Compound, Symmetry, System, Method, Remark, Result
fluorite calcium fluoride, -, "Na–H complex (Na_{Ca}–H_{i}), ground-state configuration in each charge state", r²SCAN, the supercell may bias an open shell's anisotropy; not checked against measurements, "minimum dE_f/dε over defect orientations for biaxial tensile strain in the (001) plane, q = +1, E_F at the VBM -142 meV/%; max. slope of formation energy vs. (001) biaxial tensile strain across orientational variants of the defect, q = +1, E_F = VBM -4 meV/%; dE_f/dε for uniaxial stress ∥ [110] (ε > 0 in tension, q = +1, E_F = E_VBM, min. over orientations) -65 meV/%; max ∂E_form/∂ε for [110] uniaxial stress, tension positive, maximum taken over orientations, charge state q = +1, ε_F = VBM 1 meV/%"
4H-silicon carbide, P6_3mc, "B–Cl complex (B_{C}–Cl_{C}), ground-state configuration in each charge state", HSE, its two charges lie on unlike sites or axes; not checked against measurements, "E(+1/0) - E_VBM 2.39 eV; shift per unit pressure of the (+1/0) defect level measured from the valence band edge, E_T − E_V 4 meV/GPa; pressure coefficient of the depth of the (+1/0) charge transition level below the conduction band edge -2 meV/GPa"
bond-breaking step CH3CH(CH3)OH* → CH3C(CH3)OH* + hydrogen adatom on molybdenum (110) with a preadsorbed CH2CHCH2 density of 2.7 nm⁻², -, supercell area of 1.12 nm², harmonic transition-state theory on r2SCAN+rVV10//rev-vdW-DF2, "the same calculation in rev-vdW-DF2 missed its lab check on clean surfaces' barriers; may be too fast, as any rise to the separated fragments isn't counted", "log10 k_f(200 °C) in s⁻¹ 1.8; log10 k_f(300 °C) in s⁻¹ 3.7; log10 k_f(400 °C) in s⁻¹ 5.1; log10 of the reactive sticking coefficient at 300 °C, neglecting site blocking by the layer -6.3"
amorphous In-Ga-O with In:Ga = 1:1, -, "In atom (bonded to 5 O; 3.58 Å from the defect) at interstitial H (charge +1; as a hydroxyl; nearest metals Ga at 2.5 Å, In at 2.7 Å, In at 2.7 Å, Ga at 2.8 Å and In at 3.1 Å)", r²SCAN, "such values missed their lab check, which had only other elements; a learned potential made the glass", ¹¹⁵In C_Q 312 MHz; asymmetry parameter η of the electric field gradient tensor 0.45
AlN (aluminum nitride), -, "Ga–Y complex (Ga_{Al}–Y_{Al}), charge +1, spin 1/2, about C1 symmetry, nucleus: Ga with 4 N at 1.90 to 1.97 Å, part of the defect, 1.97 Å from the atom with the most spin", r2SCAN on HSE06 geometries, the isotropic part lacks core polarization; in a test radical the isotropic part was over 25% off the all-electron value, A_iso(⁶⁹Ga) -84.3 MHz; dipolar hyperfine coupling T(⁶⁹Ga) (A∥ = A_iso + 2T) 3.53 MHz
the reaction CH3O* → CH3* + O* on Si/Ti-terminated C54-TiSi2(131) (axes a < b < c), -, -, harmonic transition-state theory on optB88-vdW//rev-vdW-DF2, the same calculation in rev-vdW-DF2 missed its lab check on barriers, "log10 k_f(200 °C) in s⁻¹ -2.5; log10 k_f(300 °C) in s⁻¹ 0.1; log10 k_f(400 °C) in s⁻¹ 1.9; log10 of the reverse rate constant in s⁻¹ at 300 °C, per site at unit coverages -8.8"
MgO (magnesium oxide), -, "Au-on-Mg substitution (Au_{Mg}), μ_tot(q = +3) = 0 μB, μ_tot(q = +2) = 1 μB", DD-r2SCAN, -, E(+3/+2) - E_VBM 1.61 eV; E_CBM - E(+3/+2) 7.01 eV
a-InGaZnO (In:Ga:Zn = 10:1:1), -, "In atom (neighbours O at 2.13, 2.15, 2.16 and 2.17 Å; H at 1.86 Å; nearest metal In at 3.30 Å; 1.86 Å from the defect) at an O vacancy holding one H (charge -1; as H on metal; the missing O was bonded to 4 In; nearest metals In at 2.0 Å, In at 2.4 Å, Zn at 2.6 Å, In at 2.8 Å and In at 2.8 Å)", LAK ΔSCF on r2SCAN geometries, "not checked against measurements; a learned potential made the glass; it may ionize in a larger cell; metals trap two of the electrons, and in HSE06 such forms are almost never as stable as charge +1; includes a lasting rearrangement of the glass; without the cell's charged background, about 0.2 eV higher per unit of positive charge", core-electron binding energy shift ΔCEBE of In 3d from the In mean in the defect-free film 0.38 eV
Ge (germanium), -, "Bi–C complex (Bi_{Ge}–C_{Ge}), μ_tot(q = +1) = 0 μB, μ_tot(q = 0) = 1 μB", HISS, -, ΔQ (+1/0) 3.47 amu^½ Å; maximum displacement of any atom between the q = +1 and q = 0 geometries 0.40 Å
reaction SiH3CH3* → CH3* + SiH3* on Si-terminated IrSi(011) (axes b < a < c) precovered with 5.1 F per nm², -, supercell area of 1.57 nm², r2SCAN+rVV10//rev-vdW-DF2, not checked against measurements; it may split as it lands, ΔE_rxn (species adsorbed separately) -0.95 eV
"F-decorated α-quartz SiO2(0001), 9.7 F per nm²", -, "etch step (*O)2SiF2 + F(g) → (*O)SiF3 + *O• (F• breaking the Si-O back bond, from the Si side), 1.44 nm² supercell", transition-state theory on rev-vdW-DF2//r2SCAN+rVV10, r2SCAN+rVV10 missed its lab check on barriers; semilocal DFT tends to lower or remove radicals' barriers, "log10 of the rate coefficient in s⁻¹ for crossing the activation barrier from the adsorbed state, 25 °C 11.0; log10 of the rate coefficient in s⁻¹ for crossing the activation barrier from the adsorbed state, 250 °C 11.5; log10 of the rate coefficient in s⁻¹ for crossing the activation barrier from the adsorbed state, 600 °C 11.8"
"bare Si0.5Ge0.5(100), with buckled dimers (p(2×2))", -, "Hf atom (bonded to 3 N and 5 C, and to Ge of the surface) of intact adsorbed HfCp(NMe2)3, coverage 0.82 per nm²", r2SCAN ΔSCF on r2SCAN+rVV10 geometries, "its lab check passed, but had no case like this; one random arrangement of the alloy; partly dissociated, with a bond stretched by over 18%; its calibration, in a metal, may not carry over; at best metastable, as a reacted form is lower; less sure for a transition metal in a compound", "Hf 4f7/2 binding energy (referenced to the vacuum level of the adsorbate-free surface, calibrated to one measured line) 20.82 eV"